{"formula": "Ga5InSr5", "sg": "P-6m2", "xc": "HSE06", "electronic DOS in a window of about ±0.4 eV centered on the Fermi energy [states/eV per atom]": 0.467}
{"formula": "CaAu6Zn6", "sg": "C2/m", "case": "Ga substituting for Zn (site 2 of 2), 1 in 12", "xc": "SOGGA", "electronic DOS in a window of about ±0.4 eV centered on the Fermi energy [states/eV per atom]": 0.289}
{"formula": "ordered Zr0.5Ti0.5Te3", "sg": "P-1", "xc": "r2SCAN+D3(BJ)", "electronic DOS in a window of about ±0.4 eV centered on the Fermi energy [states/eV per atom]": 0.306, "excess enthalpy over a mechanical mixture of P21/m ZrTe3 and P21/m TiTe3 [meV atom⁻¹]": 9.532}
{"formula": "Sr2Ti2O5", "sg": "P4/mmm", "case": "neutral Ti vacancy, 36-atom cell", "xc": "GGA-PBEsol", "electronic DOS in a window of about ±0.4 eV centered on the Fermi energy [states/eV per atom]": 0.316}
{"formula": "Mg3Sr4", "sg": "Cmmm", "case": "substitutional Zn impurity at the Mg site (Zn_Mg), 1 out of 12", "xc": "r2SCAN+rVV10", "electronic DOS in a window of about ±0.4 eV centered on the Fermi energy [states/eV per atom]": 1.015}
{"formula": "AsCaPt", "sg": "P-6m2", "case": "substitutional Sr impurity at the Ca site (Sr_Ca), 25% Sr doping", "xc": "r²SCAN", "electronic DOS in a window of about ±0.4 eV centered on the Fermi energy [states/eV per atom]": 0.446}
{"formula": "Ag2SbSc", "sg": "P4/mmm", "case": "substitutional Ta impurity at the Sc site (Ta_Sc), 1 out of 8", "xc": "r²SCAN", "electronic DOS in a window of about ±0.4 eV centered on the Fermi energy [states/eV per atom]": 0.321}
{"formula": "Pd2Te3", "sg": "R-3c", "case": "substitutional Br impurity at the Te site (Br_Te), 1 out of 18", "xc": "MS-PBEl", "electronic DOS in a window of about ±0.4 eV centered on the Fermi energy [states/eV per atom]": 0.506}
{"formula": "NiAs-type SnCu", "sg": "P63/mmc", "case": "Fe substituting for Sn, 1 in 16", "xc": "r²SCAN", "electronic DOS in a window of about ±0.4 eV centered on the Fermi energy [states/eV per atom]": 0.352, "spin polarisation near the Fermi level [%]": -16.09, "total spin moment per cell [Bohr magnetons]": 3.321, "largest local spin magnetic moment μ_spin [Bohr magnetons]": 3.377}
{"formula": "C3NS4Y8", "sg": "R-3m", "case": "substitutional Te impurity at the S site (Te_S) (site 2 of 2), 1 out of 8", "xc": "r2SCAN+rVV10+SOC", "electronic DOS in a window of about ±0.4 eV centered on the Fermi energy [states/eV per atom]": 0.149}
{"formula": "InLa2Pt3Si4", "sg": "C222", "case": "substitutional Ge impurity at the Si site (Ge_Si) (site 3 of 3), 1 out of 12", "xc": "r²SCAN", "electronic DOS in a window of about ±0.4 eV centered on the Fermi energy [states/eV per atom]": 0.298}
{"formula": "HfN7TiZr5", "sg": "Cm", "xc": "HSE06", "electronic DOS in a window of about ±0.4 eV centered on the Fermi energy [states/eV per atom]": 0.296}
{"formula": "Au4Ba3Cu2", "sg": "C2/m", "case": "substitutional Fe impurity at the Cu site (Fe_Cu), 1 out of 6", "xc": "HSE06", "electronic DOS in a window of about ±0.4 eV centered on the Fermi energy [states/eV per atom]": 0.341, "spin polarisation near the Fermi level [%]": -2.54, "total spin moment per cell [Bohr magnetons]": 3.028, "largest local spin magnetic moment μ_spin [Bohr magnetons]": 3.063}
{"formula": "Ag2CaZn2", "sg": "I4/mmm", "case": "substitutional Au impurity at the Ag site (Au_Ag), 1 out of 10", "xc": "r2SCAN+D4+SOC", "electronic DOS in a window of about ±0.4 eV centered on the Fermi energy [states/eV per atom]": 0.407}
{"formula": "Hf2Pd", "sg": "Fd-3m", "case": "neutral Pd on the Hf site (Pd_Hf) (14-fold site), 24-atom simulation cell", "xc": "SOGGA", "electronic DOS in a window of about ±0.4 eV centered on the Fermi energy [states/eV per atom]": 0.998}
{"formula": "AlMgY2", "sg": "P4/mmm", "xc": "SG4", "electronic DOS in a window of about ±0.4 eV centered on the Fermi energy [states/eV per atom]": 0.731}